First-principles data

ωB97X-D3(BJ) gives gaseous MgCl⁺ (singlet, cation of: magnesium monochloride) a ZPE of 0.035 eV and a harmonic vibrational frequency of 570 1/cm.
r2SCAN on r2SCAN+rVV10 geometries predicts that reacted SiCl2 (split into ClSi (on Rh) and Cl (on Rh)) on clean Rh(111) (at a coverage of 1.01/nm²) (remark: other products may be lower) has a work function (WF) of the surface with the adsorbed species of 5.21 eV.
binary-encounter-Bethe (BEB) theory on Hartree-Fock orbitals with an ωB97M-V threshold predicts that gaseous InH(OMe) (name: hydrido(methoxo)indium) (remark: not checked against measurements) has an electron-impact ionisation rate coefficient for Maxwellian electrons at kT = 2 eV of 3.9e-16 m³/s, an electron-impact ionisation rate coefficient for Maxwellian electrons at kT = 3 eV of 2.5e-15 m³/s, an electron-impact ionisation rate coefficient for Maxwellian electrons at kT = 5 eV of 1.3e-14 m³/s and an electron-impact ionisation rate coefficient for Maxwellian electrons at kT = 10 eV of 6.3e-14 m³/s.
optB88-vdW//r2SCAN+rVV10 predicts that the reaction [C2H3O2]* + HfCp(NMe2)3 → NMe2* + [C2H3O2]Hf(C5H5)(NMe2)2* (HfCp(NMe2)3 = (cyclopentadienyl)tris(dimethylamido)hafnium) at a full inhibitor layer of acetic acid (bound by AcOH → C2H3O2* + ½ H2; 6.7 per nm²) on clean Cu(111) (1.48 nm² supercell) (remark: not checked against measurements; a surface atom is drawn up, over an unknown barrier; from a constrained structure, not a true saddle) has an ETS − E(separated reactants) of 1.62 eV and an ETS − EIS, with the adsorbed state as initial state (IS) of 2.39 eV.
transition-state theory on optB88-vdW//r2SCAN+rVV10 (no better than guessing on published processes) gives the initial uptake of bis(acetylacetonato)dicarbonylruthenium with no inhibitor on clean Ru(0001) vs. amorphous SiO2 with 4.1 OH/nm² (partial pressure of the precursor: 10 Pa) (remark: r2SCAN+rVV10 missed its lab check on sticking probabilities; first steps on ideal surfaces, not a film's selectivity; one patch of a glass that a learned potential made; the limits are for a further step that takes 1 s or no time; the slab has a lower form; this approach missed its lab check on selectivity; uptake on Ru(0001) may be too high; uptake on SiO2 is rough) a lower estimate of log10 of the relative uptake rate, Ru(0001) vs. SiO2, at T = 150 °C of 0.0 and an upper bound of log_10(r_Ru(0001)/r_SiO2), r = uptake rate, at 150 °C of 7.6.
r²SCAN predicts that an O atom (bonded to 2 In, 1 Ga and 1 Zn; 2.80 Å from the defect) at an O vacancy holding one H (charge -1; as H on metal; the missing O was bonded to 2 In and 2 Zn; nearest metals Zn at 1.9 Å, In at 2.0 Å, In at 2.5 Å, Zn at 2.8 Å and In at 3.5 Å) in a-InGaZnO4 (cooling rate 270 K/ps) (remark: not checked against measurements; a learned potential made the glass; metals trap two of the electrons, and in HSE06 such forms are almost never as stable as charge +1; includes a lasting rearrangement of the glass; without the cell's charged background, about 0.2 eV higher per unit of positive charge; with the core hole its sign may differ) has an initial-state O 1s core-level binding energy shift relative to the O average in the defect-free film of -0.32 eV and an initial-state O 1s core-level shift (CLS) from the same atom's binding energy in the pristine structure of -0.08 eV.
TASK gives interstitial H near the a-HfO2/a-InGaZnO4 interface (3.3 Å inside a-HfO2 from interface 2, coordinated by 1 O (q = +1) or by 1 Hf and 1 In (q = -1)) (remark: one site in one model; one charge is only metastable; its depth differs with its charge; the same calculation in HSE06 missed its lab check) a defect level (+1/-1) above EV of a-InGaZnO4 of 2.96 eV.
transition-state theory on r2SCAN+rVV10 gives the reaction Si-H* + SiCl4 → Si-SiCl3* + HCl (ligand exchange on a hydrogen-ended surface) on H-passivated Si(111) with a single H on every outermost Si atom (1.15 nm² supercell) (remark: not checked against measurements) a common logarithm of the rate coefficient in s⁻¹ for reaction from the adsorbed state at T = 300 °C of -10.1 and a common logarithm of the rate coefficient in s⁻¹ for reaction from the adsorbed state at T = 400 °C of -6.7.